With r²SCAN, we obtain for indium monoselenide (InSe) (#122) a crystallographic density Dx of 5.20 g cm⁻³ and an atomisation energy per atom of 2.98 eV per atom. In experiments on InSe (phase not stated), the density is 5.55 g/cm³.
Calculations on ThPtBe intermetallic (#129) with r²SCAN yield a net spin moment of 0.00 Bohr magnetons per atom.
Calculations on PdNa2TeSe (#36) with r²SCAN yield a crystallographic density Dx of 4.80 g cm⁻³, a decomposition energy (negative if stable) of 37 meV per atom and an atomisation energy per atom of 3.08 eV per atom.
With HSE, we obtain for LiZn2GaO4 (lithium zinc gallium oxide) (#31) a volume per atom of 11.4 Å^3/atom.
Calculations on Cs2CaPbH6 (P4/mmm) with r²SCAN yield a calculated Kane energy EP of the lowest direct interband transition of 8.37 eV and a calculated absorption onset relative to the band gap of 0.01 eV.
Calculations on Zr2Cd5S4Cl10 (#164) with HSE06+D3 yield a calculated energy band gap of 2.07 eV.
Calculations on CrS2 (P42/mnm) with r2SCAN+rVV10 yield a crystallographic density Dx of 3.65 g cm⁻³, a decomposition energy (negative if stable) of 194 meV per atom, an atomisation energy per atom of 3.99 eV per atom and an electronic density of states at the Fermi level N(EF) of 0.22 per eV per atom.
With r2SCAN+rVV10, we obtain for spinel CdLu2S4 a lowest Γ-point optical vibrational wavenumber of 50 cm^-1 and a phonon ω_max of 355 cm^-1.